{"formula": "the reaction CH2C(CH2)N* → CH2CN* + CH2* on Si-terminated NiSi2(111)", "xc": "harmonic transition-state theory on r²SCAN+rVV10//rev-vdW-DF2", "remark": "the same calculation in rev-vdW-DF2 missed its lab check on barriers", "log10(kf/s⁻¹) at 200 °C": -5.9, "log10(kf/s⁻¹) at 300 °C": -2.5, "log10(kf/s⁻¹) at 400 °C": -0.1, "log10 kb (s⁻¹ per site, unit coverages) at 300 °C": 6.9}
{"formula": "HfO2", "case": "recoiling O atom, monoclinic baddeleyite structure, axes a < b < c, β = 99°, bonded to 4 Hf, 192-atom cell at 0 K, kicked along [-1 0.34 0.28], 20° from pointing at a bonded neighbour, on a line that passes 0.7 Å from the Hf atom 2.0 Å ahead", "xc": "r²SCAN molecular dynamics", "remark": "the pseudopotentials are a few % off in the closest collision", "maximum kinetic energy of any atom other than the PKA at a recoil energy of 27.1 eV [eV]": 3.9, "maximum kinetic energy of any atom other than the PKA at a recoil energy of 29.7 eV [eV]": 4.3}
{"formula": "amorphous In-Ga-Zn oxide (In:Ga:Zn = 4:1:1)", "case": "48 In atoms, defect-free, quenched sample 3", "xc": "r2SCAN", "remark": "not checked against measurements; a learned potential made the glass", "average initial-state In 1s binding energy shift of the 17 atoms coordinated by 5 O, relative to the average over all In atoms [eV]": 0.04, "average initial-state In 1s binding energy shift of the 29 atoms coordinated by 6 O, relative to the average over all In atoms [eV]": -0.05}
{"formula": "CH2CH(CH2)O adsorbed on Mo(111)", "xc": "r²SCAN+rVV10//rev-vdW-DF2", "remark": "the same calculation in rev-vdW-DF2 missed its lab check", "formation energy referenced to gas-phase CH4, H2O and H2 [eV]": 1.66}
{"formula": "the reaction SiH2I* → SiHI* + H* on Si-terminated Mo3Si(110)", "xc": "harmonic transition-state theory on rev-vdW-DF2", "remark": "this method missed its lab check on barriers", "log10(kf/s⁻¹) at 200 °C": 10.7, "log10(kf/s⁻¹) at 300 °C": 11.1, "log10(kf/s⁻¹) at 400 °C": 11.4, "log10 kb (s⁻¹ per site, unit coverages) at 300 °C": 11.2}
{"formula": "otherwise clean Si(001)-2×1, with its top layer of Ge", "case": "reaction SiH2CH3* → SiH(CH3)* + H* (decomposition of an adsorbed fragment; the group's H moves to a surface Ge atom that is three or more bonds from its site, and its Si atom bonds to a surface Ge atom that is two bonds from its site) at the two atoms of one dimer (Ge-SiH2CH3 and Ge-H), 2.36 nm² cell", "xc": "r²SCAN+rVV10", "remark": "a state with two lone dangling bonds may have a lower, spin-polarized form", "change in zero-point energy on reaction [eV]": -0.01}
{"formula": "diamond cubic Si", "sg": "Fd-3m", "case": "substitutional Ge", "xc": "HSE06", "only stable charge state q [e]": 0.00}
{"formula": "α-Al2O3", "sg": "R-3c", "case": "Mn on the Al site, defects with charge -1 and 5 unpaired electrons, no phonon scattering by free carriers, mean over crystal directions", "xc": "r²SCAN + T-matrix and Boltzmann transport", "remark": "this method missed its lab check on dopants that give free carriers; the defect's scattering is probably a little low; leaves out scattering by the defect's spin or reorientation", "κph (T = 300 K, n_def = 1 × 10¹⁷ cm⁻³) [W m⁻¹ K⁻¹]": 39.5, "κL at room temperature with 1 × 10¹⁸ defects/cm³ [W m⁻¹ K⁻¹]": 39.4, "kL (300 K, defect conc. 1e19 cm⁻³) [W m⁻¹ K⁻¹]": 38.3, "kph (300 K, defect conc. 1e20 cm⁻³) [W m⁻¹ K⁻¹]": 32.2, "lattice part of the thermal conductivity at room temperature with 1 × 10²¹ defects per cm³ [W m⁻¹ K⁻¹]": 19.1}
{"formula": "Al(CH2CHCH2)(CH3) on Al/Ir-terminated IrAl(110)", "xc": "r²SCAN+rVV10//rev-vdW-DF2", "remark": "the same calculation in rev-vdW-DF2 missed its lab check", "formation energy (reference species: Al(s), CH4(g), H2(g)) [eV]": 1.23}
{"formula": "elementary step IrO(hfac)* → hfac* + IrO* over Ir(111)", "case": "hfac: hexafluoroacetylacetonate", "xc": "harmonic transition-state theory on r²SCAN+rVV10//rev-vdW-DF2", "remark": "the same calculation in rev-vdW-DF2 missed its lab check on barriers", "log10(kf/s⁻¹) at 200 °C": 7.0, "log10(kf/s⁻¹) at 300 °C": 8.3, "log10(kf/s⁻¹) at 400 °C": 9.2, "log10 kb (s⁻¹ per site, unit coverages) at 300 °C": 2.4}
{"formula": "SiO2/Si3N4 stack", "case": "N atom (bonded to 3 Si at 1.71 to 1.74 Å; 4.6 Å from the defect's centre; 1.8 Å into the amorphous Si3N4 from the interface) at an O vacancy (charge 0; 1.4 Å into the amorphous SiO2 from the interface) in a stack", "xc": "PBEsol ΔSCF on HSE06 geometries", "remark": "atoms' shifts narrowly missed their lab check; one small model of the interface; atoms move off their sites", "N 1s CLS vs. mean BE inside defect-free a-Si3N4 [eV]": -0.12, "nitrogen 1s chemical shift excluding final-state screening, referred to the average photoemission line inside the amorphous Si3N4 film without the defect [eV]": -0.38, "N 1s CLS, screening part (ref. mean line inside defect-free a-Si3N4) [eV]": 0.26}
{"formula": "quartz (SiO2)", "sg": "P3_221", "case": "vanadium on the Si site, net magnetization 0 μB (q = +1), 1 μB (q = 0)", "xc": "r2SCAN", "ΔQ (+1/0) [amu^½ Å]": 1.75, "maximum ionic displacement between the +1 and 0 charge states [angstrom]": 0.18}
{"formula": "amorphous Si3N4 with 4.3×10¹⁴ cm⁻² NH2 and 4.3×10¹⁴ cm⁻² NH", "case": "reaction N-H* + HfCl4 → N-HfCl3* + HCl at a full inhibitor layer of pivalic acid (bound by tBuCOOH + NH2* → C5H9O2* + NH3; 3.4 per nm²), cell footprint 1.16 nm², gas pressure set to 10 Pa", "xc": "transition-state theory on HSE06-D3(BJ)//r²SCAN+rVV10", "remark": "not checked against measurements; from a constrained structure, not a true saddle; its edge-sharing tetrahedra may be unusually reactive; one patch of a glass that a learned potential made; the slab has a lower form; with estimated vibrations", "Arrhenius activation energy of the surface reaction starting from the adsorbed state at 250 °C [eV]": 3.40, "log10[k(250 °C)/s⁻¹] for the adsorbed precursor state reacting": -21.9, "log10 of the reactive uptake coefficient at 250 °C": -35.2}
{"formula": "gas-phase dissociation nBu → C2H5 + C2H4", "case": "parent molecule: butyl radical", "xc": "ωB97M-V//ωB97X-D3(BJ)", "remark": "not checked against measurements", "BDE at 0 K [eV]": 0.94}
{"formula": "H3PO4 attack on a SiF3-OSi(OH)3 cluster representing SiO2 with Si–O bond rupture in aqueous medium", "case": "3 additional explicit water molecules, 1 M etchant, associative mechanism", "xc": "ωB97M-V/C-PCM//B3LYP-D4", "remark": "this method missed its lab check; the change with temperature is unreliable", "lg(k/s⁻¹) per bond from Eyring theory at 80 °C and c(etchant) = 1 mol/L": 3.6, "lg(k/s⁻¹) per bond from Eyring theory at 160 °C and c(etchant) = 1 mol/L": 3.1}
{"formula": "Cu", "sg": "Fm-3m", "case": "substitutional Ir", "xc": "PBEsol", "remark": "this method missed its lab check", "trace of the relaxation volume tensor [Å³]": 3.7, "strain derivative of the formation energy under tensile biaxial strain in the (111) plane [meV/%]": -50, "strain derivative of the defect formation energy under uniaxial tension along [100] [meV/%]": -7}